crystal, space group, method, remark, result
hexagonal Ag3Au, P-6m2, r2SCAN, -, formation energy -0.02 eV per atom
BaMgSnSe4, P4/nbm, LDA, doubtful: it includes the strain energy of another functional's geometry, formation energy -1.10 eV per atom
tetragonal ZnTi2Sb3, P-4m2, PET-OMAD-S (machine-learned potential), -, bulk modulus 97 GPa
cubic SnNiRhCd, F-43m, r2SCAN, -, density 10.35 g/cm³; mean distance to the nearest neighbour 2.735 Å; lattice constant a 6.317 Å; mean distance from the Sn site to its 8 nearest neighbours 2.735 Å